cesium gallium selenide (CsGaSe3) in Cc, No. 9 by HSE06 → min. Cs–1NN distance 3.738 angstrom, longest Cs bond length in the first coordination shell 4.015 angstrom